According to LDA, KSrBi in P4/nmm has a G_VRH of 6.22 GPa, an E_Hill of 16.71 GPa, a C11 of 30.04 GPa, a C12 of 5.56 GPa, a C13 of 15.12 GPa and a C33 of 30.88 GPa.
At the MACE-MPA-0 (machine-learned potential) level, Sc2Co3Cu2Au2 in Fmm2 shows an E_form of -0.34 eV/atom.
According to LDA, the (010) surface of In₃Ga₂As₄Sb in Cm, no. 8 (6.4 Å thick) (remark: doubtful: it includes the strain energy of another functional's geometry) has an E_surf of 0.70 J m⁻².
At the r2SCAN level, the (100) surface of ZrTiAs in I4/mmm (3.7 Å film) shows a WF of 3.69 eV.